Calculated properties

- ScHf₂TiN₄ [P2/m]: DFT (r2SCAN) principal component of the electric field gradient at the scandium site 0.16 ×10²¹ V/m², asymmetry parameter of the electric field gradient at Sc 0.87, Sc quadrupolar coupling constant CQ (absolute value) 0.870 MHz, highest ν_NQR(Sc) 0.171 MHz, principal component of the electric field gradient at the titanium site -0.44 ×10²¹ V/m², asymmetry parameter of the electric field gradient at Ti 0.45
- Li₇O₂Cl₃ [I4/mmm]: r²SCAN+SOC VB spin splitting 0.00 meV, k-linear spin-splitting coefficient of the valence band 0.00 eV Å, spin-orbit-induced spin splitting in the conduction band 0.00 meV, coefficient α of the linear-in-k spin splitting in the conduction band 0.00 eV Å
- Hg₂GeS₄ [I4̄2m]: r²SCAN+rVV10 centre of gravity of the occupied S 3p states with respect to the top of the valence band -2.31 eV
- Ba₅Pd₂Bi [I4/mcm]: DFT (r2SCAN) V/N 38.2 Å3/atom
- NbNiAuZn [P4mm]: DFT (r2SCAN) reflectivity (450 nm) 43 %, reflectivity (550 nm) 53 %, reflectivity (633 nm) 59 %, reflectivity (650 nm) 59 %
- SrFe2P2 [I4/mmm]: DFT (r2SCAN) principal component of the electric field gradient at the strontium site -2.56 ×10²¹ V/m², asymmetry parameter of the electric field gradient at Sr 0.12, Sr quadrupolar coupling constant CQ (absolute value) 18.9 MHz, highest ν_NQR(Sr) 3.14 MHz, principal component of the electric field gradient at the iron site 2.43 ×10²¹ V/m², asymmetry parameter of the electric field gradient at Fe 0.47
- LiPb₂NiO₆ [P1]: r²SCAN+U energy above hull (E_hull) 33 meV per atom, calculated density 8.26 g cm⁻³, formation energy per atom including spin-orbit coupling -1.165 eV per atom
- C12H6N2S3 [P-1]: r²SCAN+rVV10 effective mass mn* for electrons 5° away from [101] 4.7 mₑ, effective mass mn* for electrons 15° away from [101̄] 6.0 mₑ, effective mass of electrons normal to the (010) plane 34 mₑ